{"compound": "CaHfAsP", "space_group": "R3m", "method": "r²SCAN", "Re εr at 633 nm wavelength": 4.8, "imaginary part of the dielectric function at 633 nm": 17}
{"compound": "C2SeY2", "space_group": "C2/c, monoclinic", "method": "r²SCAN", "ε2^inter(0.5 eV)": 60, "ε2^inter(0.75 eV)": 32, "ε2^inter(1 eV)": 16, "ε2^inter(1.25 eV)": 8.8, "ε2^inter(1.5 eV)": 7.9, "ε2^inter(2 eV)": 3.8}
{"compound": "Bi2HgRb4", "space_group": "R-3m, rhombohedral", "method": "r2SCAN+rVV10", "calculated minimum direct band gap with spin-orbit coupling [eV]": 0.31}
{"compound": "In2LaPt", "space_group": "Cmcm, orthorhombic", "method": "r²SCAN", "plasma frequency ωp [eV]": 3.42, "Fermi-surface rms average of vF [×10⁵ m/s]": 3.92, "product of resistivity and mean free path [×10⁻¹⁶ Ω m²]": 18.8, "ωp,min [eV]": 3.11, "Drude plasma energy (maximum over directions) [eV]": 3.90, "resistivity × MFP along the best axis [×10⁻¹⁶ Ω m²]": 15.4}
{"compound": "PSi3Te3Y8", "space_group": "R-3m, rhombohedral", "method": "r2SCAN+rVV10", "plasma frequency ωp [eV]": 2.20, "Fermi-surface rms average of vF [×10⁵ m/s]": 4.02, "product of resistivity and mean free path [×10⁻¹⁶ Ω m²]": 44.5, "ωp,min [eV]": 1.87, "Drude plasma energy (maximum over directions) [eV]": 2.35, "resistivity × MFP along the best axis [×10⁻¹⁶ Ω m²]": 39.2}
{"compound": "F2Hg2O2Se", "space_group": "P2/c, monoclinic", "method": "r2SCAN+rVV10", "electron effective mass mn* (density of states) [m_0]": 4.3, "Nc at 300 K [per cm³]": 2.2e+20, "gap to the next-higher conduction band [eV]": 0.00, "hole effective mass [m_0]": 1.9, "hole DOS effective mass [m_0]": 2.4, "effective density of states for holes at T = 300 K [per cm³]": 9.4e+19}
{"compound": "Cl2FGeTl", "space_group": "P2_1/m, monoclinic", "method": "HSE", "calculated energy band gap [eV]": 4.03}
{"compound": "Sr3Au4Sn2", "space_group": "C2/m", "method": "r²SCAN", "B0 [GPa]": 57}
{"compound": "Mg2O8Se3", "space_group": "C2/c, monoclinic", "method": "r2SCAN shifted to the HSE06 gap", "index of refraction at 48° to the a-axis for a wavelength of 589 nm": 1.76, "refractive index along the b axis at 589 nm": 1.79, "refractive index at 589 nm at 37° to the c axis": 1.96}
{"compound": "Ba2PdRhSn4", "space_group": "Amm2, orthorhombic", "method": "r²SCAN", "B0 [GPa]": 56}
{"compound": "O7P2RaZn", "space_group": "P-1, triclinic", "method": "r²SCAN", "calculated minimum direct band gap with spin-orbit coupling [eV]": 5.10}
{"compound": "CaLaAuSn", "space_group": "F-43m", "method": "r²SCAN", "DOS(EF) (with SOC) [per eV per atom]": 0.14}
{"compound": "IrMnO6Sr", "space_group": "P312, trigonal", "method": "r2SCAN+U", "B0 [GPa]": 108}
{"compound": "Cu2ErO4Y", "space_group": "P-3m1, trigonal", "method": "r²SCAN", "shortest Cu–O bond length [angstrom]": 1.81, "shortest Er–O bond length [angstrom]": 2.26, "shortest Y–O bond length [angstrom]": 2.27}
{"compound": "InTe2Zr", "space_group": "R3m, rhombohedral", "method": "r2SCAN+rVV10", "cell volume per atom [Å3/atom]": 29.1}
{"compound": "Al2Ba3O8U", "space_group": "P-3m1, trigonal", "method": "r2SCAN+U", "volume magnetization μ0M [T]": 0.10}